First-principles data

According to r2SCAN+SOC, monoclinic Cu3 Pt1 Sn4 [P2/m] (remark: doubtful: it includes the strain energy of another functional's geometry) has a formation energy per atom of -0.13 eV per atom.

According to PBEsol, monoclinic Bi1 Cr3 Fe3 Ga1 [Pm] (uniaxially strained by -3% along [100]) (remark: doubtful) has a lattice parameter a of 5.146 Å, a cell parameter along the b axis of 4.154 Å, a cell parameter along the c axis of 5.352 Å, a theoretical density of 9.548 g/cm^3, a mean nearest-neighbour (NN) spacing of 2.421 Å and a minimum first-shell coordination distance d_min of Fe of 2.280 Å.

According to rVV10, monoclinic Ga8 Na1 Pd1 [C2/m] has a calculated bandgap energy of 0.00 eV.

At the PBEsol level, MnFeNi2 [Cmmm] (+2.4% biaxial strain in the (100) plane) shows a lattice parameter a of 4.880 Å, a cell parameter along the b axis of 7.255 Å, a cell parameter along the c axis of 2.531 Å, a theoretical density of 8.458 g/cm^3, a mean nearest-neighbour (NN) spacing of 2.440 Å and a minimum first-shell coordination distance d_min of Mn of 2.440 Å.

According to PET-OMat-S (machine-learned potential), rhombohedral Ge2 S1 Se1 [R-3m] (remark: without LO-TO splitting) has a highest phonon wavenumber at q = 0 (without LO–TO splitting) of 178 cm^-1.

At the PBE+D3(BJ) level, Sn3TiS4Se4 [P3m1] shows an atomic volume of 23.0 A^3/atom.

At the PBE level, α-MnSO4 (spins antiparallel between neighbouring (001) planes) shows a largest atomic spin magnetic moment of 4.856 μB. Experimentally, MnSO4 (orthorhombic, Cmcm) has an ordered moment of 4.8 μB (for Mn, 4.2 K).

According to SCAN, trigonal Ge2 Sb1 Te5 V1 [P3m1] has a total magnetic moment per atom of 0.24 μB per atom.

According to MACE-MPA-0+D3(BJ) (machine-learned potential), tetragonal Ba1 Ca1 O6 Sn2 [I-42m] has a frequency of the lowest Γ-point optical mode (negative values denote imaginary frequencies) of -122.9 cm^-1.

At the MACE-MPA-0 (machine-learned potential) level, orthorhombic Cu2 In1 K1 O4 [Amm2] shows an atomic volume of 13.4 A^3/atom.

At the PBE0@PBE level, trigonal Al1 As1 In1 P1 [P3m1] (biaxially strained by -0.5% in the (0001) plane) shows a calculated Eg^dir of 2.639 eV.

At the HSE06@PBE level, cubic Al4 La3 O12 Y1 [Im-3m] shows a calculated Eg^dir of 5.168 eV.

At the PW91+SOC level, orthorhombic Ag1 Mo1 [Cmmm] shows an average DOS within approximately ±0.2 eV of the Fermi level of 0.733 states/eV per atom and an average band velocity magnitude at EF of 5.280 10⁵ m/s.

According to PBEsol, monoclinic Ge3 Sn1 Te4 [Cm] (biaxially strained by -1.5% in the (001) plane) (remark: doubtful: the gap is so narrow that the bands may be inverted) has a hole effective mass (harmonic mean over directions) of 0.113 m_0.

According to PBE+U, Li6TiV2F18 [C2] has a lattice parameter a of 14.78 Å, a cell parameter along the b axis of 8.794 Å, a cell parameter along the c axis of 4.725 Å and a β (conventional cell) of 90.90 °.

At the r2SCAN level, monoclinic Al2 La1 Lu1 O6 [Pm] shows a hole effective mass (harmonic mean over directions) of 1.702 m_0.

According to MACE-MPA-0 (machine-learned potential), Ba2S3 [I41md] has a C11 of 59.89 GPa, a C12 of 3.61 GPa, a C13 of 27.03 GPa, a C33 of 73.62 GPa and a C44 of -11.53 GPa.

At the HSE06@PBE level, orthorhombic Hf1 O8 Zr3 [C222] shows a calculated bandgap energy of 5.97 eV.

At the PBE level, hexagonal Ca1 Ga2 P2 [P63/mmc] (+2.4% biaxial strain in (0001), no Poisson relaxation) (remark: without LO-TO splitting) shows a highest phonon wavenumber at q = 0 (without LO–TO splitting) of 298 cm^-1.

At the PBEsol level, tetragonal Bi1 Li1 S2 [P4/mmm] (biaxially strained by +0.75% in the (001) plane) shows an energy difference ΔE with respect to the unstrained lattice of 1.191 meV atom⁻¹ and an avg. in-plane stress (+ = tension) of 1.176 GPa.

According to PBEsol, tetragonal Nb1 Ru2 Ti1 [P4/mmm] has an atomic volume of 14.7 A^3/atom.

At the rigid-ion Morse (force field) level, tetragonal O2 Zr1 [P42/nmc] (biaxially strained by +1.2% in the (001) plane) (remark: doubtful) shows a frequency of the lowest Γ-point optical mode (negative values denote imaginary frequencies) of 407.2 cm^-1.

According to PBEsol, tetragonal Co1 Fe2 Ni1 [P4/mmm] (remark: doubtful) has an average DOS within approximately ±0.4 eV of the Fermi level of 1.079 states/eV per atom and a spin polarization near the Fermi level of -68.50 %.

According to MACE-MPA-0 (machine-learned potential), monoclinic Al1 Ga1 N1 P1 [Cm] (biaxially strained by +0.8% in the (001) plane) has an energy difference ΔE with respect to the unstrained lattice of 0.942 meV atom⁻¹ and an avg. in-plane stress (+ = tension) of 1.223 GPa.

According to PBEsol, tetragonal C1 Hf2 N1 [P4/mmm] has a formation energy per atom of -1.57 eV per atom.

According to PBE, tetragonal Hf1 O6 Pb2 Ti1 [P4/mmm] has a calculated bandgap energy of 1.56 eV.

According to r2SCAN, trigonal Al5 As8 Ga3 [P3m1] (+2.4% biaxial strain in (11-20), no Poisson relaxation) has an electron effective mass m* of 0.10 m_0.

According to r2SCAN, orthorhombic Ge1 Si2 [Imm2] has an atomic volume of 20.9 A^3/atom.

At the PBE+D3(BJ) level, monoclinic Bi1 S4 V1 [P2/m] (+1.5% strain along [010], no Poisson relaxation) (remark: doubtful: the average over energy may be far from the value at the Fermi level itself, and can even change the other way) shows an average DOS within approximately ±0.2 eV of the Fermi level of 0.363 states/eV per atom.

According to HSE06, BaAg2TiSe4 [I222] has a calculated Eg^dir of 0.804 eV.

According to PBEsol, MgHgZn2O4 [Cm] (remark: doubtful: the gap is so narrow that the bands may be crossed or inverted) has a calculated Eg^dir of 0.052 eV.

According to PBE, cubic Fe4 Nb1 Ti1 [F-43m] has an average DOS within approximately ±0.2 eV of the Fermi level of 1.309 states/eV per atom, a spin polarization near the Fermi level of -22.30 % and a largest atomic spin magnetic moment of 1.606 μB.